We ran r2SCAN+D3(BJ) on a sheet of CdI2 (P-3m1) (1 layer) and found that its formation energy is -0.89 eV per atom. We ran r2SCAN+rVV10 on tetragonal CaRhIrSn$_{2}$ (P4/nmm) (remark: doubtful: it includes the strain energy of another functional's geometry) and found that its formation energy is -0.62 eV per atom. When monoclinic Y$_{2}$Pt$_{6}$Al (C2/m) is calculated with PET-MAD-S 1.6 (machine-learned potential), the formation energy is -1.13 eV per atom. When rhombohedral Au$_{2}$CuZn$_{4}$ (R$\bar{3}$m) is calculated with PET-OMat-S (machine-learned potential), the formation energy is -0.17 eV per atom. When orthorhombic Nb$_{2}$CN (Imm2) is calculated with WC (remark: doubtful: it includes the strain energy of another functional's geometry), the formation energy is -0.82 eV per atom. When tetragonal K$_{2}$CdGeSe$_{4}$ (I$\bar{4}$2m) is calculated with HSE06 hybrid DFT, the formation energy is -0.91 eV per atom. When cubic TaAlCo$_{4}$ (F$\bar{4}$3m) is calculated with RPA@r2SCAN, the formation energy is -0.15 eV per atom. When tetragonal VWO$_{4}$ (I4$_{1}$md) is calculated with DFT (PBEsol), the formation energy is -2.27 eV per atom. We ran TM on tetragonal TaCu$_{2}$Al (P4/mmm) (remark: doubtful: it includes the strain energy of another functional's geometry) and found that its formation energy is -0.10 eV per atom. We ran HSE06 hybrid DFT on vacancy-ordered double perovskite rubidium hexabromostannate (Fm$\bar{3}$m) and found that its formation energy is -1.37 eV per atom. When orthorhombic Y$_{2}$PdAuAl$_{4}$ (Amm2) is calculated with DFT (PBEsol), the formation energy is -0.78 eV per atom. When monoclinic LiTlCl$_{4}$ (C2/m) is calculated with rVV10, the formation energy is -1.24 eV per atom.